| Compound | Symmetry | Method | Lowest Γ-point phonon frequency excluding acoustic modes (imaginary reported as negative) [1/cm] |
|---|---|---|---|
| BiTiHf | Pnma, no. 62 | DFT (PBEsol) | 39.32 |
| Mo3MnAl2C2 | P3m1 | DFT (PBEsol) | 81.58 |
| ordered In0.5Ga0.25Al0.25Te | I-42m, no. 121 | PET-OMat-S (machine-learned potential) | -26.13 |
| Ru4CoAl5 | P4/mmm | MACE-MPA-0 (machine-learned potential) | 78.53 |
| RaBiO2I | Cmcm | DFT (PBEsol) | 54.92 |
| NbNa3Se4 | I-43m, no. 217 | DFT (PBEsol) | 71.76 |
| AlCo2YC | Cmcm, no. 63 | DFT (PBEsol) | 129.9 |
| HRhS2 | Pmn2_1, no. 31 | rVV10 | 96.24 |
| Ru2Ni2Cu3 | R3m | PET-OMat-S (machine-learned potential) | 51.26 |
| Cu3Pt3Co | R3m, no. 160 | DFT (r2SCAN) | 30.11 |
| Cu3Pt2 | P4_2/m, no. 84 | MEAM (force field) | 89.21 |
| NiPt4Co | P4/mmm, no. 123 | DFT (r2SCAN) | 63.59 |
| Sn2Al3RhY3 | P-62m, no. 189 | DFT (PBEsol) | 109.0 |
| ordered Hg0.75Zn0.25Se | I-42m, no. 121 | PET-MAD-S 1.6 (machine-learned potential) | 22.98 |
| La2Ni3Ge | P-6m2 | DFT (PBEsol) | 76.49 |
| Ca2Nb2O7 (calcium pyroniobate) | C2/m, no. 12 | MACE-MPA-0 (machine-learned potential) | 80.06 |
| MoV11 | Immm, no. 71 | SevenNet-l3i5 (machine-learned potential) | 74.51 |
| Mg4IrRhGe2 | P-6m2 | DFT (PBEsol) | 81.76 |
| Ag2RhMg3 | P-3m1, no. 164 | MACE-MPA-0 (machine-learned potential) | 54.07 |
| Cu2Au3 | C2/m, no. 12 | DFT (PBEsol) | 77.51 |
| Ti2CSb | P6_3/mmc, no. 194 | DFT (PBEsol) | 80.18 |
| Ni2Co5 | C2/m, no. 12 | DFT (PBEsol) | 159.2 |
| ordered Rb0.5K0.5PtO2 | Amm2, no. 38 | MACE-MPA-0 (machine-learned potential) | 56.81 |
| AgNiPt4 | P4/mmm, no. 123 | MACE-MPA-0 (machine-learned potential) | 49.14 |